Calculations on tetragonal lanthanum vanadate (+3% biaxial (100) strain at constant perpendicular cell length) with GGA-PBEsol yield a mean electron mass of 1.24 electron masses.

Calculations on Mg2Cd4Se3Te3 (P3m1) (under uniaxial strain of -2.4% in the [11-20] direction) with GGA-PBEsol yield a mean electron mass of 0.09 electron masses.

Calculations on Zn2SnGeN4 (Pc) with DFT-LDA yield a mean electron mass of 0.13 electron masses.

Calculations on WMoSe2Te2 (P3m1) (-1.5% biaxial strain in the (0001) plane) with PBE+rVV10L (remark: doubtful: the k-points may have missed a band edge, or a crossing of bands) yield a mean electron mass of 0.43 electron masses.

Calculations on a freestanding sheet of In3GaSe3S (strained +1.5% along both in-plane axes) with r²SCAN yield a mean electron mass of 0.22 electron masses.

Calculations on WMoS3Te (P3m1) (+1.5% shear strain between [1-100] and [0001]) with PBE+D3(BJ) (remark: doubtful) yield a mean electron mass of 0.56 electron masses.

With GGA-PBEsol, we obtain for Sc3GaN4 (C2/m) a mean electron mass of 0.32 electron masses.

With GGA-PBEsol, we obtain for Pb2ZnI6 (P3m1) a mean electron mass of 0.59 electron masses.

With GGA-PBEsol, we obtain for Ge5Si11 (Pm) ((001) in-plane biaxial strain of +1%) a mean electron mass of 0.27 electron masses.

Calculations on Li4Nb3Mn3Te2O16 (Cm) (under uniaxial strain of +2.4% in the [010] direction) with GGA-PBE (remark: not the ground state) yield a mean electron mass of 2.11 electron masses.

With GGA-PBE, we obtain for CdZnF4 (I41/a) a mean electron mass of 0.40 electron masses.

Calculations on Si3C5 (P-43m) with DFT-LDA yield a mean electron mass of 0.57 electron masses.

With GGA-PBE, we obtain for α-germanium nitride (+2% axial strain along [0001] at fixed cross-section) a mean electron mass of 0.23 electron masses.

Calculations on RbBr2I (P4/mmm) with DFT-LDA (remark: doubtful) yield a mean electron mass of 0.15 electron masses.

Calculations on MgZnI4 (P2/m) with PBEsol+D3 yield a mean electron mass of 0.46 electron masses.

With GLLB-SC, we obtain for Sr2ZnN2 (I4/mmm) ((100) in-plane biaxial strain of -1%) a mean electron mass of 0.43 electron masses.

Calculations on InNbC2 (P63mc) ((0001) in-plane biaxial strain of -1.5%) with GLLB-SC yield a mean electron mass of 0.44 electron masses.

Calculations on HfZrS2Se2 (P3m1) ((0001) in-plane biaxial strain of +1.2%) with GLLB-SC yield a mean electron mass of 0.65 electron masses.

With GLLB-SC, we obtain for calcium titanate (P4mm) a mean electron mass of 0.79 electron masses.

With PBE+D4, we obtain for B3N2P (Amm2) a mean electron mass of 0.19 electron masses.

Calculations on ScAlO3 (R3c) with GGA-PBE yield a mean electron mass of 3.27 electron masses.

With GGA-PBE, we obtain for lanthanum lutetium oxide (P63/mmc) a mean electron mass of 0.44 electron masses.

Calculations on lanthanum niobate (P-4m2) (at the lattice parameters of LuNbO4) with GGA-PBEsol yield a mean electron mass of 0.74 electron masses.

With r²SCAN, we obtain for cryolite-type sodium hexafluoroyttrate a mean electron mass of 0.59 electron masses.

With r²SCAN, we obtain for B1 potassium fluoride a mean electron mass of 0.55 electron masses.

As measured, AlSb (F-43m) has an electron mass of 0.29 m_e (zincblende, conductivity). With r²SCAN, we obtain for cubic aluminum antimonide a mean electron mass of 0.31 electron masses.

With GGA-PBE, we obtain for InGaO3 (Cm) (under uniaxial strain of -3.6% in the [010] direction) a mean electron mass of 0.19 electron masses.

Calculations on petedunnite (CaZnSi2O6) (C2/c) (strained +1.5% in shear between [100] and [010]) with GGA-PBEsol yield a mean electron mass of 0.40 electron masses.

Calculations on ZnIn2Se2Te2 (C2) with r²SCAN yield a mean electron mass of 0.14 electron masses.

With r2SCAN+rVV10, we obtain for 2H-tungsten ditelluride a mean electron mass of 0.43 electron masses.

Calculations on CsKHfF6 (P3m1) with WC yield a mean electron mass of 0.70 electron masses.

With GGA-PBE, we obtain for SrCaHf2O6 (I-42m) a mean electron mass of 0.85 electron masses.